Computed values

Formula & Space group & System & Method & Remark & Result \\
\hline
NiIr2O6 & P42/mnm, #136 & (001) surface plane, 13.9 Å film & r²SCAN & - & net spin moment 0.34 μB per atom \\
Ta2CSe2 & C2/m, #12 & - & r2SCAN+D3(BJ) & - & calculated band gap 0.00 eV \\
ZrCuTlSe3 & Cmcm, #63 & neutral Se vacancy (4-fold site), 36-atom cell, from the pure elements & PBEsol & - & energy of formation 2.68 eV \\
Cs2CuAuCl2Br4 & I4/mmm & - & HSE06 & - & calculated E_g (direct) 1.435 eV \\
ordered Hf0.5Ti0.5S0.5Se1.5 & C2/m, #12 & two-dimensional (2D) nanosheet, 2 layers & r2SCAN+D3(BJ) & - & conduction band minimum below the vacuum level 5.48 eV \\
PtHf4S10 & C2/m, #12 & two-dimensional (2D) nanosheet, 2 layers & rVV10 & - & directionally averaged hole effective mass (harmonic mean) 0.479 mₑ \\
Ca2Zn3In & Cm & Hg substituting for In, 1 in 4 & optB88-vdW & - & near-Fermi-level density of states (DOS, window half-width ≈ 0.4 eV) 0.502 states/eV per atom \\
WNbS3Te & Pm, #6 & neutral antisite Te on the W sublattice, 36-atom cell, from the pure elements & rVV10 & - & energy of formation 3.45 eV \\
Hf4RhPd & Cmmm & (010) surface, 10.5 Å film & PBEsol & - & near-Fermi-level density of states (DOS, window half-width ≈ 0.2 eV) 1.310 states/eV per atom \\
In2Zr & I41/amd, #141 & (001) surface plane, 20.3 Å film & MVS & - & E_vac − E_F 3.87 eV \\
ordered HfSSe0.25Te0.75 & P3m1, #156 & S-site Br (site 2 of 4), 1 in 12 & r2SCAN+D3(BJ) & - & near-Fermi-level density of states (DOS, window half-width ≈ 0.4 eV) 0.300 states/eV per atom \\
NiRh5Ta2 & Pbam, #55 & Ni-site Pt, 1 in 4 & r2SCAN+rVV10 & - & near-Fermi-level density of states (DOS, window half-width ≈ 0.4 eV) 0.587 states/eV per atom \\
GaRh3 & I4/mmm, #139 & (100) surface plane, 7.7 Å film & PBEsol & - & E_vac − E_F 4.94 eV \\
B11 CuTi & - & Cu-site Li, 5% Li & r²SCAN & - & near-Fermi-level density of states (DOS, window half-width ≈ 0.4 eV) 0.569 states/eV per atom \\
TaNbRu5Co & P4/mmm & - & PBEsol & - & near-Fermi-level density of states (DOS, window half-width ≈ 0.4 eV) 1.104 states/eV per atom \\
SnAuAs & P1, #1 & - & PBEsol & - & calculated energy of the lowest unoccupied state relative to the highest occupied state 0.127 eV \\
RbCl3 & P-1, #2 & (100) surface plane, 5.5 Å film & HSE12s & - & calculated E_g (direct) 4.082 eV \\
RuTaB & Pmma, #51 & Ta-site Hf (11-fold site), 1 in 12 & HISS & doubtful: the cells may differ in a second way, such as a distortion that only some of them made, so their differences needn't come from the stated change & near-Fermi-level density of states (DOS, window half-width ≈ 0.4 eV) 0.226 states/eV per atom \\
Ge2AlTaO6 & R3, #146 & two-dimensional (2D) nanosheet, 2 layers & vdW-DF-C09 & doubtful & E_vac − E_VBM 5.48 eV \\
Cs4Cu2SbBi & Amm2, #38 & - & LDA & doubtful: it includes the strain energy of another functional's geometry & ΔE_f -0.27 eV per atom \\
Ti8Ta6Al & R-3 & - & HSE06 & - & calculated band gap 0.00 eV \\
NbTaSi & - & (110)-oriented slab, about 9 Å thick ({112} on the underlying tetragonal axes), with W for the outermost Ta & mBEEF & - & E_vac − E_F 4.11 eV \\
Ni7Pd3 & C2/m, #12 & (100) surface plane, 19.1 Å film & PBEsol & - & near-Fermi-level density of states (DOS, window half-width ≈ 0.2 eV) 1.681 states/eV per atom; spin polarization near the Fermi level -78.61 %; largest on-site spin moment 0.848 μ_B \\
LiCNS & Pnma, #62 & (010) surface plane, 5.4 Å film & r²SCAN & - & surface energy γ 0.17 J m⁻² \\